Calculated properties

Task: estimate the r2SCAN result for the (010) surface of In2O3 (space group Pbcn) (8.3 Å film).
Answer: γ_surf 1.57 J m-2

Task: estimate the optB86b-vdW result for orthorhombic calcium bromide (001) (6.5 Å slab) (remark: doubtful: it includes the strain energy of another functional's geometry).
Answer: γ_surf 0.50 J m-2

Q: What does r2SCAN give for a neutral Cs interstitial in CsKO2Tl2 (space group P-1) (relative to the pure elements, supercell of 36 atoms)?
A: The ΔEf is 1.63 eV.

Q: What does PBE give for CoFe (010) (space group P21/m) (12.0 Å slab)?
A: The electron work function is 4.83 eV.

Task: estimate the PBE result for CoNiSi4 (space group R-3m).
Answer: mean density of states in a window of roughly ±0.4 eV centred on EF 0.182 states/eV per atom

Q: What does LDA give for the (001) surface of rutile VO2 (space group P42/mnm) (5.7 Å film)?
A: The magnetic moment is 0.33 μB/atom.

Task: estimate the PBE result for AlCuNi (010) (space group Imm2) (6.6 Å slab).
Answer: mean density of states in a window of roughly ±0.2 eV centred on EF 0.542 states/eV per atom

Q: What does r2SCAN give for a neutral vacancy on the Ga sublattice in GaN4Sc2Y (space group Pmmm) (relative to the pure elements, supercell of 32 atoms) (remark: doubtful: it includes the strain energy of another functional's geometry)?
A: The ΔEf is 5.90 eV.

Q: What does PBEsol give for the (11-20) surface of Ta2CAl (space group R-3m) (6.2 Å film)?
A: The γ_surf is 2.78 J m-2.

Task: estimate the LDA result for a sheet of lead bromide (space group Cmce) (4L).
Answer: ionization potential (IP) 6.75 eV

Task: estimate the SevenNet-0 (machine-learned potential) result for L12 Fe3Pt (111) (space group Pm-3m) (4.3 Å slab).
Answer: γ_surf 1.53 J m-2

Q: What does PBEsol give for HfNi2Si2 (100) (space group I4/mmm) (3.7 Å slab)?
A: The mean density of states in a window of roughly ±0.2 eV centred on EF is 0.619 states/eV per atom.

Q: What does PET-OMat-S (machine-learned potential) give for a neutral Ag-on-In antisite defect in Ag3In (space group Cmmm) (+0.5% biaxial (110) strain, 32-atom supercell, In-rich conditions)?
A: The ΔEf is 0.05 eV.

Q: What does r2SCAN give for AlGeSr (11-20) (space group P-6m2) (10.7 Å slab)?
A: The average nearest-neighbor distance is 2.776 Å, the z_max − z_min of the slab's atomic positions is 9.130 Å and the shortest interatomic contact is 2.445 Å.

Q: What does PBE+D3(BJ) give for a sheet of MoSeTe (space group R3m) (1-layer-thick film)?
A: The average nearest-neighbor distance is 2.600 Å, the out-of-plane distance between the outermost atoms is 3.499 Å and the unit-cell parameter a is 3.392 Å.

Q: What does PBE give for CoFe2Ni (110) (space group P4/mmm) (8.2 Å slab)?
A: The γ_surf is 1.89 J m-2.